An O atom (bonded to 2 In and 1 Zn; 2.85 Å from the defect) at interstitial H (charge -1; as a hydroxyl; nearest metals Zn at 2.6 Å, Zn at 2.7 Å, Zn at 2.8 Å, In at 2.9 Å and In at 3.3 Å) in amorphous phase of InGaZnO₄ (270 K/ps quench) was studied in LAK on r²SCAN geometries (remark: such values missed their lab check; a learned potential made the glass; metals trap two of the electrons, and in HSE06 such forms are almost never as stable as charge +1; includes a lasting rearrangement of the glass), where its quadrupole coupling C_Q of ¹⁷O equals 3.88 MHz.
the bond-breaking step BCl₃* → BCl₂* + Cl* on boron-precovered molybdenum (321), 23.4 B nm⁻² (surface cell area 1.11 nm²) was studied in rev-vdW-DF2 (remark: this method missed its lab check on clean surfaces' barriers; the layer has a lower arrangement that the search missed; the saddle has no imaginary mode on a rigid slab; the surface itself rearranges; counts from the reactant's rearranged layer), where its energy of the transition state relative to the gas-phase reactant equals -0.92 eV.
Within r²SCAN+rVV10, SiHMe3 adsorbed on chlorinated monoclinic HfO2(-111), with 2.3 terminal Cl and 6.9 bridging Cl per nm² (coverage 0.76 per nm², intact) is found to have a shortest nonbonded distance from adsorbate H to surface Hf of 3.25 Å.
Within scalar-relativistic PBE0, an isolated neutral Sr–Os atom pair (lowest-energy state found, with respect to the isolated atoms) (remark: not checked against measurements; lacks spin-orbit coupling, which matters here) is found to have an interaction energy (1.8 Å apart) of 3.367 eV, an interaction energy (2 Å apart) of 0.205 eV and an interaction energy (2.2 Å apart) of -0.818 eV.
Within rev-vdW-DF2, the band of the Si-H stretch of SiH bonded to three Si (one mode per cell) at the reacting site after the step SbH3(g) → SbH2* + H* (at the two atoms of one dimer (bare Si and bare Si)) on clean Si(001)-2×1 (2.4 nm² cell) (remark: the product may have lower forms) is found to have a harmonic wavenumber of 2083 cm-1.
the reaction Ru(chd)(CO)3* → Ru(chd)(CO)2* + CO* on Ru/Si-terminated CsCl-type RuSi(110) precovered with 12.9 Si per nm² (1.7 nm² cell, chd: 1,3-cyclohexadiene) was studied in optB88-vdW//rev-vdW-DF2 (remark: the same calculation in rev-vdW-DF2 missed its lab check on clean surfaces' barriers), where its activation barrier from the adsorbed reactant equals 1.02 eV and its energy of the transition state relative to the gas-phase reactant equals 0.13 eV.
Within harmonic transition-state theory on rev-vdW-DF2, the elementary step cyclo[C(CHCH)CHCHCHCH]* + O* -> cyclo[C(CHC)CHCHCHCH]* + OH* on the Ru(101̄1) surface (remark: this method missed its lab check on barriers) is found to have a log10 of the forward rate constant in s⁻¹ (200 °C, per site at unit coverages) of -0.2, a log10 of the forward rate constant in s⁻¹ (300 °C, per site at unit coverages) of 2.2, a log10 of the forward rate constant in s⁻¹ (400 °C, per site at unit coverages) of 3.8 and a log10 of the backward rate constant in s⁻¹ (300 °C, per site at unit coverages) of 3.4.
Within rev-vdW-DF2, an ordered monolayer of the phosphonic acid C8H19O3P (R-PO(OH)2 → RPO3H* + ½ H2, R = octyl) on bare TiN(100) (3.74 molecules per nm², 1 per cell) (remark: this kind of calculation missed its lab check; such changes were mostly too negative) is found to have a change in work function on coating of 0.39 eV.
An N atom (in C4H12HfN2; bonded to 2 C and Hf, and to Zn of the surface; one of 2 alike) of the adsorbed product of the step Hf(NMe2)3* → Hf(NMe2)2* + NMe2* (earlier: Hf(NMe2)4 dissociates at its bond to NMe2) on bare (101̄0) facet of hexagonal wurtzite ZnO (areal coverage of 0.75 per square nanometer) was studied in r²SCAN ΔSCF on r²SCAN+rVV10 geometries (remark: its lab check passed, but had no case like this; the product may have lower forms), where its core-level N 1s binding energy (from the vacuum level of the adsorbate-free surface, calibrated to one measured line) equals 403.36 eV.
Gd substituting for In (Gd_In) in zinc blende InP (space group F4̄3m) (uncharged defects at 1E20/cm3, 300 K, relaxation-time approx.) was studied in r²SCAN + T-matrix and Boltzmann transport (remark: this method missed its lab check), where its phonon frequency (below which 50% of the heat is carried) equals 1.2 THz and its phonon mean free path (below which 50% of the heat is carried) equals 190 nm.
Within r²SCAN-D4/SMD//B3LYP-D4, the aqueous cleavage of the In-O bond of In(OH)2(H2O)-OGa(OH)2(H2O) (a cluster model of an oxide of In, Ga, Zn or Sn, such as IGZO or ITO) by HF (1 M etchant, 3 more waters treated explicitly, bond from the metal to the incoming group forms first) (remark: this method missed its lab check; the change with temperature is unreliable; the metal has fewer neighbors than in many solids, so may react far more easily than its film; the metal may hold too few waters; ωB97M-V's barriers on metals are below measured ones; forms with a further bridge, which can be much lower, were left out) is found to have a log10 of the Eyring rate per bond in s⁻¹ (80 °C, 1 mol/L of etchant) of 7.0.
Within RPBE//rev-vdW-DF2, the reaction RuF2* + H* → RuF* + HF* on Al-terminated RuAl(100) (remark: only an estimate, as no saddle converged) is found to have an activation barrier from the separately adsorbed reactants of 1.45 eV.
Within B3LYP-D4/C-PCM with no outer waters, the aqueous [Pd(OH)₃(H₂O)]⁻ ion (square-planar configuration, multiplicity 1) is found to have a shortest bond length from Pd to hydroxide of 1.993 Å, a longest bond length from Pd to hydroxide of 2.026 Å and a bond length from Pd to water of 2.133 Å.
Within HISS, a defect pair of S substituting for O and a missing O atom (S_O–v_O) in alpha-quartz SiO₂ (space group P3₂21) (M_tot = 0 μ_B at q = 0, M_tot = 1 μ_B at q = -1) (remark: the same atoms are lower as another defect; such values missed their lab check) is found to have a relaxation energy (charge 0, from the geometry of charge -1) of 1.82 eV, a Huang Rhys factor (charge 0, from the geometry of charge -1) of 62, an effective phonon energy (charge 0, along the 0/-1 configuration coordinate) of 25 meV, an effective phonon energy (charge -1, along the 0/-1 configuration coordinate) of 26 meV and an emission width at 0 K (hole capture at charge -1) of 0.65 eV.
Within r²SCAN+rVV10, Er at the In position in zinc-blende InAs (space group F$\bar{4}$3m) is found to have a Bader charge of the Er atom (defect charge 0) of 1.72 e.
Pinacolborane adsorbed on a-Si₃N₄ with 4.3 NH₂/nm² and 4.3 NH/nm² (1.16 nm² supercell) was studied in r²SCAN+rVV10 (remark: one patch of a glass that a learned potential made; the slab has a lower form), where its shortest distance from the molecule's B to the surface's N equals 1.66 Å, its shortest distance from the molecule's O to the surface's H equals 2.18 Å, its elongation of the molecule's most stretched B-O bond on adsorption equals 7 % and its net Bader charge of the adsorbed molecule equals -0.07 e.
SiMe3Cl adsorbed on amorphous Al2O3 with 7.2 F per nm² (coverage 0.90 × 10¹⁴ cm⁻², molecular state) was studied in r²SCAN+rVV10 (remark: one small patch, and a learned potential made the glass; the surface is metastable, as it has a lower form), where its net Bader charge on the adsorbate equals 0.05 e and its vacuum level shift on adsorption equals -1.15 eV.
Within HSE06, wurtzite-type Zn₀.₆₇Mg₀.₃₃O with calcium substituted on 4.17% of the cation sites (zero external stress, random alloy modelled by one Zn₃₀Mg₁₆Ca₂O₄₈ SQS) (remark: this method missed its lab check) is found to have a calculated band gap (counting any defect levels) of 3.4 eV.
the gas-phase reaction InH2 → InH + H was studied in a collision-limit estimate on r²SCAN-D4//PBE0-D3(BJ) (remark: not checked against measurements), where its log10 of an upper bound on the high-pressure rate constant in s⁻¹ (200 °C) equals -2.2, its log10 of an upper bound on the high-pressure rate constant in s⁻¹ (300 °C) equals 0.8 and its log10 of an upper bound on the high-pressure rate constant in s⁻¹ (400 °C) equals 3.0.
Within ωB97M-V//PBE0-D3(BJ), the gas-phase reaction Mo(iPr-amd)3 + NH3 → Mo(NH2)(iPr-amd)2 + HiPr-amd (iPr-amd: N,N'-diisopropylacetamidinato) (remark: not checked against measurements; the saddle lies below the separated products; the barrier from the reactants' complex may be much higher) is found to have an activation enthalpy at 298 K (one step, from separated reactants) of 18.5 kJ/mol, a Gibbs energy of activation at 298 K and 1 bar (one step, from separated reactants) of 71 kJ/mol, a Gibbs energy of activation at 500 K and 1 bar (one step, from separated reactants) of 106 kJ/mol and a Gibbs energy of activation at 700 K and 1 bar (one step, from separated reactants) of 139 kJ/mol.
Within RPBE ΔSCF on r²SCAN+rVV10 geometries, a C atom (bonded to 3 H and C; 3.7 Å above the adsorbate-free surface's top heavy atom) of intact adsorbed Ru(EtCp)2 on Ir(111), with a quarter layer of O in fcc hollows (2×2) (coverage 0.98 per nm²) (remark: not checked against measurements; partly dissociated, with a bond stretched by over 18%; the hole is probably overscreened in this small cell) is found to have a core-level C 1s binding-energy shift (relative to C bonded to 3 H and C in gaseous Ru(EtCp)2, after adding the adsorbate-free surface's work function) of 0.74 eV.
H–P bond scission of PH* to H* + P* over Rh(111) was studied in harmonic transition-state theory on r²SCAN+rVV10//rev-vdW-DF2 (remark: the same calculation in rev-vdW-DF2 missed its lab check on barriers; the saddle is mainly another motion than the bond's breaking; the slab's lower magnetic state isn't used), where its log10 of the forward rate constant in s⁻¹ (200 °C) equals 9.5, its log10 of the forward rate constant in s⁻¹ (300 °C) equals 10.2, its log10 of the forward rate constant in s⁻¹ (400 °C) equals 10.6 and its log10 of the backward rate constant in s⁻¹ (300 °C, per site at unit coverages) equals 4.7.
Within HSE06 + a hydrogenic model with r²SCAN's band mass, O substituting for N (O_N) in wurtzite GaN (space group P6₃mc) (remark: the host's gap may be too narrow; this method missed its lab check) is found to have a transition level above valence band (+1/0) of 3.19 eV and a transition level below conduction band (+1/0) of 0.03 eV. Measurements on GaN (P63mc) find a defect level below the conduction band of 33.2 meV (for O, donor, N site, residual impurity, freestanding GaN substrate, magneto-optics and two-electron photoluminescence) and a defect level below the conduction band of 33.21 meV (for O, donor).
1T-HfSe₂ monolayer, free-standing, with one top-side Se point vacancy and one Rh atom (activated state for permeation through the membrane) was studied in r²SCAN+rVV10, where its height above the sheet's mid-plane equals 0.23 Å, its Bader charge of Rh equals -0.59 e, its shortest Rh-Hf distance equals 2.50 Å, its shortest Rh-Se distance equals 2.77 Å and its deformation energy of the sheet equals 0.42 eV.
rutile TiO2 with 1 Hf for Ti in 8 formula units ((001) film at 0% biaxial strain, space group C2/m) was studied in DD-PBE0 on r²SCAN+rVV10 geometries (remark: not checked against measurements), where its calculated band gap equals 3.2 eV.
Within PBEsol (partly with r²SCAN force constants) + T-matrix and Boltzmann transport, Au substituting for C (Au_C) in 4H-SiC (space group P6₃mc) (4H polytype, C(h) site, q = +3, no phonon-carrier scattering, defect concentration 1×10²⁰ cm⁻³) (remark: the same calculation in r2SCAN missed its lab check on dopants that give free carriers; the defect's scattering is probably a little low; from a small supercell, whose images affect the defect strongly) is found to have a mean phonon-defect scattering rate (2 THz) of 570 ns⁻¹, a mean phonon-defect scattering rate (3 THz) of 33 ns⁻¹, a mean phonon-defect scattering rate (4 THz) of 21 ns⁻¹, a mean phonon-defect scattering rate (6 THz) of 41 ns⁻¹, a mean phonon-defect scattering rate (8 THz) of 120 ns⁻¹ and a mean phonon-defect scattering rate (12 THz) of 130 ns⁻¹.
Within transition-state theory on r²SCAN+rVV10, the reaction Hf(NMe2)4 → C8H23HfN4* + H* (by C-H scission; Hf(NMe2)4 = tetrakis(dimethylamido)hafnium) at a full inhibitor layer of CF3COOH (bound by CF3COOH → C2OF3* + O* + ½ H2; 3.4 per nm²) on pristine W(110) (cell footprint 1.48 nm², gas pressure set to 10 Pa) (remark: not checked against measurements; from a constrained structure, not a true saddle; the adsorbed precursor is ionized, so this holds only at about one per cell; with estimated vibrations) is found to have a log10 of the prefactor of the reaction from the adsorbed state in s⁻¹ (250 °C) of 8.5 and a log10 of the rate constant of the reaction from the adsorbed state in s⁻¹ (250 °C) of 13.0.
An O atom (bonded to 2 In and 2 Ga; 3.46 Å from the defect) at interstitial H (charge -1; as a hydroxyl; nearest metals Zn at 2.2 Å, In at 2.5 Å, In at 2.6 Å, Ga at 2.7 Å and Zn at 2.7 Å) in amorphous In-Ga-Zn-O (In:Ga:Zn = 2:2:1) was studied in r2SCAN (remark: not checked against measurements; a learned potential made the glass; metals trap two of the electrons, and in HSE06 such forms are almost never as stable as charge +1; includes a lasting rearrangement of the glass; without the cell's charged background, about 0.2 eV higher per unit of positive charge; with the core hole its sign may differ), where its initial-state O 1s binding-energy shift (relative to its element's mean in the defect-free film) equals 0.93 eV and its initial-state O 1s binding-energy shift (relative to the same atom without the defect) equals 0.22 eV.
gaseous Ta(NMe2)5 (name: pentakis(dimethylamido)tantalum (PDMAT)) was studied in ωB97M-V without VV10//ωB97X-D3(BJ) (remark: not checked against measurements), where its mean static electronic polarizability equals 33.5 Å³.
An O atom (bonded to 1 Hf at 2.04 Å and 3 W at 2.09 to 2.16 Å; 1.2 Å outside the electrode's outer plane) in a stack of amorphous HfO2 between W(110) electrodes was studied in r²SCAN ΔSCF (remark: atoms' shifts narrowly missed their lab check; one small model of the interface; the stack has a lower, rebuilt form; the shift's zero is unsure by a few tenths of an eV), where its core-level O 1s binding-energy shift (relative to the mean line 3 to 5.5 Å from the metal in the amorphous HfO2) equals 0.93 eV.
Within r²SCAN ΔSCF on r²SCAN+rVV10 geometries, an N atom (in N2; bonded to N) of reacted N2O (split into N2 (on Cu) and O (on Cu)) on bare Cu(111) surface (areal coverage of 1.14 per square nanometer) (remark: not checked against measurements; other products may be lower) is found to have a core-level N 1s binding-energy shift (relative to N bonded to N in gaseous N2O, after adding the adsorbate-free surface's work function) of -3.86 eV, an initial-state part of the N 1s shift (relative to N bonded to N in gaseous N2O, after adding the adsorbate-free surface's work function) of 0.94 eV and a final-state (screening) part of the N 1s shift (relative to N bonded to N in gaseous N2O, after adding the adsorbate-free surface's work function) of -4.80 eV.
Within LAK + Boltzmann transport with a constant mean free path, Nb₅Ni₄P₄ (space group I4/m) (r²SCAN geometry) (remark: not checked against measurements) is found to have a transverse orbital magnetoresistance Δρ/ρ (averaged over three axes, with field times mean free path at 100 T nm) of 2.6 %, a transverse orbital magnetoresistance Δρ/ρ (averaged over three axes, with field times mean free path at 1000 T nm) of 63 %, a longitudinal orbital magnetoresistance Δρ/ρ (averaged over three axes, with field times mean free path at 100 T nm) of 1.3 % and a longitudinal orbital magnetoresistance Δρ/ρ (averaged over three axes, with field times mean free path at 1000 T nm) of 23 %.